Calculated properties

In3GaAs4 [P-43m] by PET-OMAD-S (machine-learned potential) => heat of formation -0.21 eV/atom
WTiO4 [Cmmm] by r2SCAN+D3(BJ)-ATM (remark: doubtful: it includes the strain energy of another functional's geometry) => heat of formation -2.64 eV/atom
orthorhombic ordered TlCl0.5I0.5 [Amm2, orthorhombic] by r²SCAN (remark: doubtful: it includes the strain energy of another functional's geometry) => heat of formation -0.98 eV/atom
Mg2LaSbO6 [R-3] by GGA-PBE => heat of formation -2.32 eV/atom
trigonal ScGeBi3Se7 [P3m1, trigonal] by rev-vdW-DF2 => heat of formation -0.62 eV/atom
trigonal WNbC [P3m1, trigonal] by PET-OMat-S (machine-learned potential) => heat of formation -0.30 eV/atom
hexagonal BiNbSe4 [P-6m2, hexagonal] by PBE+D3(BJ) => heat of formation -0.35 eV/atom
SiGe5C2 [P3m1] by optB86b-vdW (remark: doubtful: it includes the strain energy of another functional's geometry) => heat of formation 0.49 eV/atom
monoclinic Hf2ZrC3 [P2/m, monoclinic] by GGA-PBEsol => heat of formation -1.00 eV/atom
cubic Ru2FeSn [Fm-3m, cubic] by GGA-PBE => heat of formation 0.07 eV/atom
tetragonal ordered Sn0.5Si0.5C [I-42d, tetragonal] by GGA-PBE => heat of formation 0.28 eV/atom
Ge2Sc2Te5 [P-3m1] by MACE-MPA-0 (machine-learned potential) (remark: doubtful: it includes the strain energy of another functional's geometry) => heat of formation -0.68 eV/atom
monoclinic AlB5N4P2 [Cm, monoclinic] by PET-OMAD-S (machine-learned potential) (remark: doubtful: it includes the strain energy of another functional's geometry) => heat of formation -0.47 eV/atom
Cs2HgS2 [Pbam] by r²SCAN (remark: doubtful: it includes the strain energy of another functional's geometry) => heat of formation -1.05 eV/atom
rhombohedral BiInNi2O6 [R3, rhombohedral] by WC (remark: doubtful: it includes the strain energy of another functional's geometry) => heat of formation -1.06 eV/atom
Cr2Tl [I4/mmm] by GGA-PBEsol => heat of formation 0.56 eV/atom
monoclinic In5P2AsBi2 [Cm, monoclinic] by r2SCAN+D3(BJ) (remark: doubtful: it includes the strain energy of another functional's geometry) => heat of formation -0.19 eV/atom
tetragonal Re2RuB2 [P4/mbm, tetragonal] by r2SCAN+rVV10 (remark: doubtful: it includes the strain energy of another functional's geometry) => heat of formation -0.11 eV/atom
In2B2PBi3 [Pmm2] by GGA-PBEsol => heat of formation 0.40 eV/atom
rhombohedral Rb2CdSeSO6 [R-3m, rhombohedral] by GGA-PBEsol => heat of formation -1.48 eV/atom
TiSi3O8 [C2] by MACE-MPA-0 (machine-learned potential) => heat of formation -3.00 eV/atom
hexagonal WP [P-6m2, hexagonal] by GGA-PBE => heat of formation -0.41 eV/atom
orthorhombic La3TaO7 [C2221, orthorhombic] by GGA-PBEsol => heat of formation -3.47 eV/atom
monoclinic RbNaAu6S4 [Cm, monoclinic] by GGA-PBE => heat of formation -0.29 eV/atom